DFT results

DD-PBE0 on HSE06 geometries run on α-alumina, substitutional fluorine impurity at the oxygen site paired with a substitutional hafnium impurity at the aluminum site, charge +1, spin 1/2, about C1 symmetry, nucleus: Al with 6 O at 1.84 to 2.00 Å, 3.61 Å from the atom with the most spin finished: quadrupole coupling eQVzz/h of ²⁷Al = -4.19 MHz, net spin on the atom (in its Voronoi cell) = 0.004 electrons
PBEsol on HSE06 geometries run on wurtzite aluminum nitride (P63mc), substitutional molybdenum impurity at the aluminum site, charge 0, spin 1/2, about Cs symmetry, nucleus: Al with 4 N at 1.87 to 1.91 Å, 2.84 Å from the atom with the most spin, mean of 2 alike (remark: the ground state is unsure) finished: quadrupole coupling eQVzz/h of ²⁷Al = -3.55 MHz, net spin on the atom (in its Voronoi cell) = 0.012 electrons